Within BLYP, NiVO4 (C2/c) (remark: doubtful: the gap is so narrow that the bands may be inverted) is found to have an effective mass of electrons of 2.12 m_e. a (100)-oriented Al1 Au6 Pd2 surface (No. 12) (14.1 Å thin film) was studied in PET-OMAD-S (machine-learned potential), where its surface energy γ equals 1.17 J m⁻². Mn1 Pd6 Ti1 Zn8 (No. 139) was studied in PBEsol (remark: doubtful), where its DOS near E$_{F}$ (about ±0.4 eV) equals 0.446 states/eV per atom, its near-E$_{F}$ spin polarization equals -7.41 %, its largest on-site spin moment equals 3.172 Bohr magnetons and its mixing energy relative to MnPd$_{3}$Zn$_{4}$ and TiPd$_{3}$Zn$_{4}$ in the P4/mmm structure equals 2.826 meV per atom. Within MACE-MPA-0 (machine-learned potential), Cd2 Hg3 Te5 (No. 44) is found to have a lowest zone-center optical phonon frequency (negative if imaginary) of 24.14 cm^-1. Co1 Mn1 Si2 (No. 12) was studied in PBEsol, where its calculated band gap equals 0.00 eV. KAs (P212121) was studied in mTASK, where its calculated band gap equals 2.11 eV. The (110) surface of Ti2RuNiSb2 (I-42d) (8.5 Å film) was studied in SevenNet-l3i5 (machine-learned potential), where its surface energy γ equals 1.22 J m⁻². Within r²SCAN+D3(BJ)+SOC, a (111)-oriented L12 Pt$_{3}$In surface (No. 221) (6.9 Å thin film) is found to have a surface energy γ of 1.88 J m⁻². Within r²SCAN+rVV10+SOC, Os1 Rh8 Ru1 (No. 10) is found to have a DOS near E$_{F}$ (about ±0.4 eV) of 1.137 states/eV per atom. Within r2SCAN, a (110)-oriented Co2 Fe3 Ni3 surface (No. 99) (5.2 Å thin film) is found to have a DOS near E$_{F}$ (about ±0.2 eV) of 0.839 states/eV per atom, a near-E$_{F}$ spin polarization of -62.65 % and a largest on-site spin moment of 3.285 Bohr magnetons. Within r²SCAN+rVV10, neutral carbon in an interstitial position (C$_{\mathrm{i}}$) in Ge2 Mo1 Pt2 Si1 (No. 26) (supercell of 24 atoms) is found to have a DOS near E$_{F}$ (about ±0.4 eV) of 0.266 states/eV per atom. Within PBEsol, manganese-site molybdenum (Mo$_{\mathrm{Mn}}$) in Mn2 Pd6 Sn1 (No. 2) (1 out of 8) is found to have an energy of substitution of 0.49 eV. The (100) surface of Ba2Ca2SbBiS (I4mm) (5.2 Å film) was studied in r2SCAN, where its mean nearest-neighbor separation equals 3.035 angstrom, its film thickness (nucleus to nucleus) equals 4.085 angstrom and its shortest interatomic contact equals 2.687 angstrom. Within HSE06, InGa3Al2N3AsP2 (P1) is found to have a calculated band gap of 0.00 eV. Within HSE06, a (11$\bar{2}$0)-oriented Ba1 Cl1 N1 Sr1 surface (No. 160) (3.9 Å thin film) is found to have a calculated band gap of 1.74 eV. Within PBEsol, Be1 Mg1 P4 Pb2 (No. 82) is found to have a VRH shear modulus G of 29.98 GPa, a Hill Young's modulus E$_{H}$ of 77.30 GPa, a second-order elastic constant C$_{11}$ of 82.96 GPa, a second-order elastic constant C$_{12}$ of 49.24 GPa, a second-order elastic constant C$_{13}$ of 47.48 GPa and a second-order elastic constant C$_{33}$ of 96.41 GPa.